| Formula | Case | Functional | Remark | Adsorbate net charge from Bader charge analysis [e] | Change in surface work function after adsorption [eV] | Highest-frequency harmonic mode of the adsorbate [cm^-1] |
|---|---|---|---|---|---|---|
| IrH(CO)4 adsorbed on Ir(111) already carrying 7.4 O adatoms per square nanometre | slab area 1.61 × 10⁻¹⁴ cm² per cell | rev-vdW-DF2 | an adsorbed state may be short-lived | -0.04 | -0.30 | 2083 |